Simulation summary

When HCl/In₂O₃(111) (bixbyite phase, coverage 10.1 nm⁻², clean starting surface) (1.78 nm^2 surface supercell) is calculated with r2SCAN+rVV10 (remark: a rebuilt layer, which a real surface needn't reach), the average Bader charge on added H atoms coordinated to 1 O is 0.62 e and the mean H-O bond length for added hydrogen bonded to 1 O is 0.988 Å.
We ran PBEsol on HSE06 geometries on the B–F complex (B_Si–Fᵢ) in alpha-quartz SiO₂ (charge -1, spin 1/2, about C1 symmetry, nucleus: B with 3 O at 1.36 to 1.37 Å, part of the defect, 3.24 Å from the atom with the most spin) and found that its isotropic ¹¹B hyperfine coupling constant is -0.12 MHz, its dipolar hyperfine coupling T of ¹¹B (A∥ = a_iso + 2T) is 0.51 MHz, its boron-11 quadrupole coupling constant (QCC) is 3.01 MHz and its Voronoi spin population of the atom is 0.000 electrons.
We ran r2SCAN+rVV10 on polar orthorhombic (Pca21) Hf0.5Zr0.5O2 with Er on 12.5% of the cation sites and compensating vacancies on 3.12% of the O sites (stress-free, one quasi-random Hf14Zr14Er4O62 cell, uniform polarization reversal with oxygen crossing the cation planes, through Pbcm) (remark: this method missed its lab check; real films switch at far lower fields) and found that its theoretical intrinsic coercivity from the steepest slope of the polarization-reversal path, forward is 21.4 MV/cm and its Ec,int from the path's maximum slope, backward direction is 29.3 MV/cm.
We ran RPBE on rescaled r2SCAN geometries on Ar trapped at a vacancy of Al in RuAl [Pm-3m] (Ar next to 7 Al and 7 Ru, one Ru atom moved from its own site to a site of Al, including the vacancy's formation, Ar taken from Ar gas, removed Al referred to the pure element) (remark: not checked against measurements) and found that its dissolution energy neglecting zero-point vibrations is 9.60 eV and its dissolution energy with r2SCAN zero-point correction is 9.63 eV.